Calculated properties

a vacuum-separated HfO2 (101) slab containing 8 cation planes and constructed from the non-centrosymmetric orthorhombic structure (space group Pca2_1) (P ∥ c, 1 O²⁻ per 36 Å² moved from the −P face to the +P face) was studied in HSE06 on r2SCAN+rVV10 geometries (remark: not checked against measurements; includes the effect of the field from its faces' net charge; the bare film is only metastable), where its energy change ΔE on adding charges to the faces of the bare film, per pair (negative if exothermic) equals -0.241 eV.

a freestanding Hf0.5Zr0.5O2 membrane with (001) faces and 6 cation layers, derived from the tetragonal P42/nmc polymorph (cations ordered in alternating Hf and Zr planes, 2 NH3 added to each face of the 26 Å² surface cell, Miller indices for a 3.6 × 3.6 × 5.2 Å cell) was studied in one-shot HSE06 on r2SCAN+rVV10 orbitals and geometries (remark: not checked against measurements; the bare film is only metastable; it may have no barrier to the lower form; only metastable), where its mean NH3 uptake energy per molecule, relative to the adsorbate-free film (negative if downhill) equals -0.523 eV.